crystal; system; method; remark; base-10 logarithm of the desorption rate constant in s⁻¹ at 200 °C; base-10 logarithm of the desorption rate constant in s⁻¹ at 300 °C; base-10 logarithm of the desorption rate constant in s⁻¹ at 400 °C
SiH3CH3 adsorbed on Si-terminated MnP-type RhSi(011) (axes b < a < c); -; detailed balance with unit sticking on rev-vdW-DF2; this method missed its lab check on binding energies; 10.8; 11.5; 12.1
CH2NH adsorbed on the Hf/N termination of HfN(100); -; detailed balance with unit sticking on optB88-vdW//rev-vdW-DF2; the same calculation in rev-vdW-DF2 missed its lab check on binding energies; -5.5; -1.6; 1.1
surface-bound Al(N(CH3)2)2(acac) on CoAl(110) terminated by both aluminum and cobalt atoms; acac: acetylacetonate; detailed balance with unit sticking on optB88-vdW//rev-vdW-DF2; the same calculation in rev-vdW-DF2 missed its lab check on binding energies; -4.8; 0.0; 3.3
Mo(111) with adsorbed AlCl3; -; detailed balance with unit sticking on optB88-vdW//rev-vdW-DF2; the same calculation in rev-vdW-DF2 missed its lab check on binding energies; -23.2; -16.2; -11.4
Si3H8 adsorbed on Ru/Si-terminated CsCl-type RuSi(110); -; detailed balance with unit sticking on rev-vdW-DF2; "this method missed its lab check on binding energies; an adsorbate has partly split"; -21.1; -14.0; -9.1
O3 adsorbed on Ir(211); -; detailed balance with unit sticking on RPBE//rev-vdW-DF2; "the same calculation in rev-vdW-DF2 missed its lab check on binding energies; a stray imaginary mode, so a lower structure may lie near; some starts fell apart, so it may be short-lived"; -15.2; -9.9; -6.2
MoOCl adsorbed on the Si-terminated Mo3Si(110) surface; -; detailed balance with unit sticking on rev-vdW-DF2; this method missed its lab check on binding energies; -36.2; -26.7; -20.1
BHCl2 adsorbed on Rh(111); -; detailed balance with unit sticking on optB88-vdW//rev-vdW-DF2; the same calculation in rev-vdW-DF2 missed its lab check on binding energies; -0.2; 2.7; 4.7
Ni(CH2CHCH2)2 adsorbate on Ni-terminated δ-Ni2Si(100) (lattice axes b < a < c); -; detailed balance with unit sticking on RPBE//rev-vdW-DF2; the same calculation in rev-vdW-DF2 missed its lab check on binding energies; 5.8; 8.0; 9.4
SiH3F adsorbed on the Co/Si termination of CoSi(100); -; detailed balance with unit sticking on rev-vdW-DF2; "this method missed its lab check on binding energies; some starts fell apart, so it may be short-lived"; 4.0; 6.0; 7.4
C2H2 on Si-terminated hexagonal MoSi2(10-11); -; detailed balance with unit sticking on optB88-vdW//rev-vdW-DF2; the same calculation in rev-vdW-DF2 missed its lab check on binding energies; -10.2; -5.4; -2.0
Ti(CH3CH(CH3)O)4 adsorbed on Si-terminated C54-TiSi2(111); -; detailed balance with unit sticking on r²SCAN+rVV10//rev-vdW-DF2; the same calculation in rev-vdW-DF2 missed its lab check on binding energies; 0.8; 4.3; 6.8
HN(CH3)2 adsorbed on the N/Ti termination of TiN(100); -; detailed balance with unit sticking on rev-vdW-DF2; this method missed its lab check on binding energies; 6.9; 8.6; 9.7
cyclo[C(CH2CH3)(SiH3)CHCHCHCH] adsorbed on Ni/Si-terminated NiSi(010) (axes b < a < c); -; detailed balance with unit sticking on rev-vdW-DF2; this method missed its lab check on binding energies; -8.4; -3.4; 0.1
adsorbed SiH3OC(CH3)(CHC(CH3)(O)) on CoSi2(111) with Si termination; -; detailed balance with unit sticking on rev-vdW-DF2; "this method missed its lab check on binding energies; a lower, chelated state may have been missed"; 7.2; 9.2; 10.6
Hdmap adsorbed on Al/Ni-terminated NiAl(110); Hdmap: 1-dimethylamino-2-propanol; detailed balance with unit sticking on rev-vdW-DF2; this method missed its lab check on binding energies; 6.5; 8.4; 9.7
AlH(CH3)F adsorbed on the Al/Ir termination of IrAl(110); -; detailed balance with unit sticking on r²SCAN+rVV10//rev-vdW-DF2; "the same calculation in rev-vdW-DF2 missed its lab check on binding energies; a bond is so stretched that an adsorbate may be little more than its pieces"; -20.0; -13.5; -8.9
W(110) with adsorbed AlCl; -; detailed balance with unit sticking on rev-vdW-DF2; this method missed its lab check on binding energies; -13.7; -8.6; -5.0
Al(CH3CH(CH2)CH3)2(acac) adsorbed on Al-terminated θ-CuAl2(001); acac: acetylacetonate; detailed balance with unit sticking on optB88-vdW//rev-vdW-DF2; the same calculation in rev-vdW-DF2 missed its lab check on binding energies; -3.1; 1.1; 4.1
ZrF4 adsorbed on Si-terminated ZrSi2(021) (axes c < a < b); -; detailed balance with unit sticking on optB88-vdW//rev-vdW-DF2; the same calculation in rev-vdW-DF2 missed its lab check on binding energies; 4.7; 6.9; 8.4
Si(CH3)3(N(C(CH3)(NCH3))(CH3))–Co(0001) adsorption system; -; detailed balance with unit sticking on rev-vdW-DF2; this method missed its lab check on binding energies; 6.7; 9.2; 11.0
adsorbed cyclo-C(CH2)CHCHCHCH on the (0001) surface of ruthenium; -; detailed balance with unit sticking on optB88-vdW//rev-vdW-DF2; the same calculation in rev-vdW-DF2 missed its lab check on binding energies; -19.8; -13.1; -8.5
AlHI2 adsorbed on the Al-terminated Al3Ta(110) surface; -; detailed balance with unit sticking on optB88-vdW//rev-vdW-DF2; the same calculation in rev-vdW-DF2 missed its lab check on binding energies; -8.0; -3.6; -0.5
surface-bound CH2NH on silicon-terminated tetragonal WSi2(112); -; detailed balance with unit sticking on r²SCAN+rVV10//rev-vdW-DF2; the same calculation in rev-vdW-DF2 missed its lab check on binding energies; -3.8; -0.1; 2.5
Al(N(CH3)2)2F adsorbed on the Al/Rh-terminated RhAl(110) surface; -; detailed balance with unit sticking on r²SCAN+rVV10//rev-vdW-DF2; the same calculation in rev-vdW-DF2 missed its lab check on binding energies; -11.1; -5.7; -2.0
adsorbed AlCl2I on the Al-terminated γ-TiAl(110) surface; -; detailed balance with unit sticking on RPBE//rev-vdW-DF2; "the same calculation in rev-vdW-DF2 missed its lab check on binding energies; some starts fell apart, so it may be short-lived"; 4.8; 6.9; 8.4
SiHCl3 adsorbed on Cu(111); -; detailed balance with unit sticking on optB88-vdW//rev-vdW-DF2; the same calculation in rev-vdW-DF2 missed its lab check on binding energies; 11.2; 12.0; 12.4
Ir(C2H4)2Cp adsorbed on Si-terminated IrSi(011) (axes b < a < c); -; detailed balance with unit sticking on rev-vdW-DF2; "this method missed its lab check on binding energies; an adsorbed state has a lower form, perhaps behind a barrier"; 7.1; 9.0; 10.3